DFT results

Compound & Space group & Case & Functional & Remark & Result \\
\hline
orthorhombic MgTe & #44 & As_Te, under +0.5% of biaxial strain in the (110) plane, 1 in 16 & HSE06 hybrid DFT & doubtful & cell spin magnetic moment 1 μ_B \\
monoclinic Mn₄FeNi₅ (110) & #12 & 7.7 Å film & HSEsol & - & DOS near EF (about ±0.2 eV) 0.168 states/eV per atom; spin polarization ratio near the Fermi energy 41.13 %; largest atomic spin magnetic moment 4.196 μ_B \\
La6AuGa & C2/m & Li substituting for Au, 1 in 4 & r2SCAN meta-GGA & doubtful: the cells may differ in a second way, such as a distortion that only some of them made, so their differences needn't come from the stated change & DOS near EF (about ±0.4 eV) 1.153 states/eV per atom \\
cubic Hg₃PbTe₄ & #221 & - & DFT (PBEsol) & doubtful: the cell and its end members may not have kept one structure & energy relative to the composition-weighted average of PbTe and HgTe in their Fm-3m forms 46.14 meV/atom \\
hexagonal Zr₂InN & #194 & C_N, 1 in 8 & DFT (PBEsol) & - & DOS near EF (about ±0.4 eV) 0.395 states/eV per atom \\
AuAg & Pmma & (001) surface, 10.0 Å film & DFT-LDA & doubtful: it includes the strain energy of another functional's geometry & E_surf 1.21 J/m2 \\
rock salt InN & #225 & Ga_In, 1 in 16 & DFT (PBEsol) & - & energy of substitution -0.18 eV \\
tetragonal Ag₆InAl & #123 & - & r2SCAN meta-GGA & - & DOS near EF (about ±0.4 eV) 0.300 states/eV per atom \\
tetragonal NbPt₁₂Al₃ & #123 & - & HISS & - & DOS near EF (about ±0.4 eV) 0.333 states/eV per atom \\
MgCu2SiS2Se2 & C2 & P substituting for S, 1 in 8 & DFT-LDA & doubtful: it includes the strain energy of another functional's geometry & energy of substitution 1.69 eV \\
L12 Fe₃Pt (311) & - & 4.4 Å film & r2SCAN meta-GGA & - & WF 4.54 eV \\
MnSe & P63mc & - & PBEsol+U & not the ground state & largest atomic spin magnetic moment 4.595 μ_B \\
orthorhombic Pd₂Co₂Ni₂Ge₃ & #38 & - & r2SCAN meta-GGA & - & a-axis length 3.583 angstrom; D_calc 9.372 g/cm^3; mean nearest-neighbour distance 2.391 angstrom; average bond length from Ge to its 9 closest atoms 2.479 angstrom \\
trigonal HfTiP & #157 & Sc_Hf, 1 in 9 & SevenNet-0 (machine-learned potential) & - & energy of substitution 0.03 eV \\
VSn₂ & - & (0001) thin film, about 7 Å thick, with Pb for the outermost Sn & r2SCAN meta-GGA & - & largest atomic spin magnetic moment 2.898 μ_B \\
hexagonal Ga₂TeS & #186 & freestanding sheet, 4 layers & r2SCAN+D3(BJ) & doubtful & E_vac − E_CBM 3.71 eV \\
monoclinic BiAt & #12 & - & DFT-LDA & - & theoretical widest gap in the density of states around EF 0.262 eV; theoretical E_LUMO − E_HOMO 0.262 eV \\
tausonite (SrTiO₃) & - & Pd_Ti, 1 in 8 & DFT (PBEsol) & - & energy of substitution 8.81 eV \\
HfZrBi & Pnma & (001) surface, 14.2 Å film & BLYP & - & DOS near EF (about ±0.2 eV) 0.938 states/eV per atom \\
Co2N & Pnnm & - & PBEsol+DMFT & - & maximum dynamically screened moment of a d shell in the paramagnetic state 0.279 μ_B; max. instantaneous d moment 1.542 μ_B; effective mass enhancement 1.619 \\
CuInCr4S8 & F-43m & As substituting for S (next to 3 Cr and 1 In), 1 in 16 & r2SCAN meta-GGA & - & a-axis length 10.12 angstrom; avg. dopant–NN distance (4 neighbors) 2.484 angstrom; lattice volume change on a per-atom basis 0.625 % \\
Cd2Hg2ZnTe5 & I-4m2 & As substituting for Te (next to 4 Hg), 4% As & r2SCAN meta-GGA & - & theoretical widest gap in the density of states around EF 0.415 eV; theoretical E_LUMO − E_HOMO 0.000 eV \\
rhombohedral Zr₃N₄ (11-20) & #166 & 6.8 Å film & PET-OMat-S (machine-learned potential) & - & E_surf 1.69 J/m2 \\
Mn2AlSi & P4/mmm & neutral Al vacancy, 32-atom cell, from the pure elements & DFT (PBEsol) & - & energy of formation 2.37 eV \\
NiAs-type ScTe & - & Pb_Sc, 1 in 24 & r2SCAN meta-GGA & - & DOS near EF (about ±0.4 eV) 0.760 states/eV per atom \\
Lu2Cu2In & P4/mbm & (100) surface, 10.9 Å film & PET-OMat-S (machine-learned potential) & - & E_surf 1.18 J/m2 \\
cubic ZrAg₂In (110) & #225 & 7.1 Å film & HISS & - & WF 4.45 eV \\
monoclinic In₈N₅P₃ & #6 & neutral Hᵢ, 32-atom cell, from the pure elements & MS0 & doubtful: it includes the strain energy of another functional's geometry & energy of formation 0.28 eV \\
MgHf2Ga9 & P4/mmm & neutral Ga-on-Hf antisite, 24-atom cell & DFT (PBEsol) & - & DOS near EF (about ±0.4 eV) 0.405 states/eV per atom \\
tetragonal Cu₂ZnGeTe₄ & #121 & Si_Te, 1 in 16 & HSE06 hybrid DFT & - & theoretical E_LUMO − E_HOMO 0.000 eV \\
tetragonal Ca₂Pt₄Zn₃Sn & #115 & Al_Zn (5-fold site), 1 in 12 & HSE06 hybrid DFT & doubtful: it includes the strain energy of another functional's geometry & energy of substitution -1.32 eV \\
Bi2SSe2 & Pnma & (010) surface, 6.1 Å film & r2SCAN meta-GGA & - & theoretical band-gap energy 1.63 eV \\